Calculated properties

TiSiC2 (P3m1) by HSE06 -> calculated Eg^dir 1.682 eV